Computed values

We ran HSE06 on r2SCAN geometries on an O atom (bonded to 2 Ga and 1 Zn; 2.60 Å from the defect) at an O vacancy holding one H (charge -1; as H on metal; the missing O was bonded to 3 Ga; nearest metals Ga at 1.5 Å, Ga at 1.7 Å, Ga at 2.1 Å, Ga at 3.2 Å and Ga at 3.4 Å) in amorphous GaZnO_x (Ga/Zn = 5/1) (remark: such values missed their lab check; a learned potential made the glass; metals trap two of the electrons, and in HSE06 such forms are almost never as stable as charge +1) and found that its quadrupole coupling C_Q of ¹⁷O is 5.50 MHz.
When YAg2 in I4/mmm (relaxed using the r2SCAN functional) is calculated with LAK, the mean Fermi velocity is 6.92 ×10⁵ m/s.
We ran HSE06+rVV10 on r2SCAN+rVV10 geometries on one Au atom on suspended single-layer 1H-WS2 with a vacancy cluster of one W plus three nearest-neighbour S atoms, cut from the top face (remark: not checked against measurements; leaving the opening costs more) and found that its barrier to pass through the sheet from its deepest site is 0.64 eV.
We ran B3LYP-D4/C-PCM on the first intermediate in the aqueous oxidation of the Ge-Si bond of Ge(GeH3)2(OH)-SiH3 (a cluster model of SiGe) by HO2⁻ (3 further explicit waters, etchant at 1 mol/L, multistep oxidation; at this point: with the bond whole) and found that its Ge-Si distance (bond to the leaving group) is 2.412 Å.
When the monoanion [Al(OH)4]⁻ in water solution (singlet, tetrahedral structure) is calculated with B3LYP-D4/C-PCM with 12 explicit outer waters, the mean bond length from Al to hydroxide is 1.771 Å, the mean number of hydrogen bonds donated to the outer waters is 4 and the mean number of hydrogen bonds accepted from the outer waters is 6.
We ran RPBE ΔSCF on r2SCAN+rVV10 geometries on a Ga atom (in CH3Ga; bonded to C, and to 3 Ru of the surface) of reacted GaMe3 (split into CH3Ga (on Ru) and 2 × CH3 (on Ru)) on clean Ru(0001) surface (adsorption density 0.99 nm⁻²) (remark: its lab check passed, but had no case like this; its calibration, in a metal, may not carry over; other products may be lower) and found that its core-level Ga 2p3/2 binding energy (from the Fermi level, calibrated to one measured line) is 1116.08 eV.
When the gas-phase reaction TiCl3(NEtMe) → TiCl3 + NEtMe is calculated with ωB97M(2)//PBE0-D3(BJ) (remark: not checked against measurements), the bond dissociation enthalpy at 298 K is 317.5 kJ/mol.
When a 3-layer stack of H-MoTe2 in AbA BcB AbA stacking (sites lettered from the bottom, anions in capitals, doped by two symmetric gates, carriers at 300 K, atoms held fixed) is calculated with rev-vdW-DF2 with spin-orbit coupling (remark: not checked against measurements; rough if the carriers fill a light pocket), the Fermi level minus the valence band maximum with 3×10¹³ holes per cm² is -8 meV, the Fermi level minus the valence band maximum with 1×10¹³ holes per cm² is 15 meV, the Fermi level minus the valence band maximum with 0.3×10¹³ holes per cm² is 41 meV, the Fermi level minus the conduction band minimum with 0.3×10¹³ electrons per cm² is -66 meV, the Fermi level minus the conduction band minimum with 1×10¹³ electrons per cm² is -33 meV and the Fermi level minus the conduction band minimum with 3×10¹³ electrons per cm² is 1 meV.
We ran ωB97X-D3(BJ) on gaseous Al(SiH3)2 (name: bis(silyl)aluminium) and found that its Hirshfeld charge on the Al atom is 0.23 e, its Hirshfeld charge on each silyl ligand is -0.11 e, its Hirshfeld spin population on the Al atom is 0.73 and its Hirshfeld spin population on each silyl ligand is 0.13.
We ran r2SCAN+rVV10 on the nonpolar orthorhombic Pbcn polymorph of HfO2 at an Al cation fraction of 6.25% and a compensating O-vacancy site fraction of 1.56% (epitaxially strained to the (001) plane of the polar phase at -2% biaxial strain, in its own lowest-energy orientation, single Hf30Al2O63 SQS) and found that its mean Bader charge of Al is 2.60 e, its mean Bader charge of Hf is 2.73 e and its mean Bader charge of O is -1.38 e.
When the Rb–Ta pair (neutral atoms, isolated) (b = 0 trajectory on the lowest electronic state found, as a function of relative translational energy) is calculated with scalar-relativistic PBE0 (remark: not checked against measurements), the distance of closest approach (at 300 eV) is 0.934 Å, the distance of closest approach (at 1000 eV) is 0.688 Å and the distance of closest approach (at 3000 eV) is 0.508 Å.
When a free-standing (110) nanofilm (thickness 1.81 nm) of MoSi2 in I4/mmm (8-layer slab) is calculated with r2SCAN, the relaxed interlayer spacing (layers 1 and 2 from the top) is 2.220 Å, the relaxed interlayer spacing (layers 2 and 3 from the top) is 2.272 Å and the relaxed interlayer spacing (layers 3 and 4 from the top) is 2.264 Å.